DFT results

Formula & Space group & System & Functional & Remark & Result & lab value \\
\hline
orthorhombic TiVO4 & Cmmm, No. 65 & - & AM05 & - & net magnetic moment μ 0.17 μ_B/atom & - \\
TiSnS4 & P2/m & neutral Sn vacancy, 24-atom cell, from the pure elements & PBE+D3(BJ) & doubtful: the cell, or its vacuum, may be too small for this result & defect formation enthalpy ΔH_f 3.16 eV & - \\
orthorhombic PbSn & Pmma, No. 51 & (110) surface, 11.8 Å film & WC & - & vacuum work function 3.87 eV & - \\
rhombohedral InGaSe2 & R3m, No. 160 & 2D slab, 2 layers & HSE06@PBE & doubtful & EA 4.38 eV & - \\
rhombohedral MgFeO2 & R-3m, No. 166 & neutral iron antisite on the magnesium site, 28-atom cell & PBE & - & near-Fermi-level density of states (DOS, window half-width ≈ 0.4 eV) 0.364 states/eV per atom; spin polarisation near the Fermi level -97.04 %; total spin moment per cell 32 μB; maximum site-projected spin moment 3.716 μB & - \\
trigonal PbSi5Ge6 & P3m1, No. 156 & antimony-for-germanium substitution (site 2 of 6), 1 in 18 & PBE & - & substitution energy 0.82 eV & - \\
orthorhombic B6P4SbAs & C222, No. 21 & - & PBEsol & - & Vickers hardness H_V from an empirical formula 20.66 GPa; longitudinal acoustic velocity (polycrystalline average) 8.954 km s⁻¹; transverse acoustic velocity v_T in polycrystalline form 5.738 km s⁻¹; elastic Debye temperature θ_D 801.5 K & - \\
CdSnS3 & R32 & Bi substituting for Sn, 1 in 6 & PBEsol & - & substitution energy 0.97 eV & - \\
ScAlN2 & R-3m & - & MS2 & - & theoretical band gap 1.12 eV & - \\
Pb3Se2Te & P21/m & (010) surface, 8.8 Å film & HSE06 & doubtful: the k-points may have missed a band edge, or a crossing of bands & theoretical minimum vertical band gap 1.608 eV & - \\
Ni3Te2 & P21/m & (010) surface, 3.8 Å film & LDA & - & vacuum work function 4.78 eV & - \\
SiC & R3m & under +2% of biaxial strain in the (111) plane & PBEsol & - & theoretical largest eigenvalue gap in the neighborhood of the Fermi level 1.123 eV; theoretical E_LUMO − E_HOMO 1.123 eV & unstrained SiC (α, P63mc): band gap = 3.03 eV (0 K, indirect) \\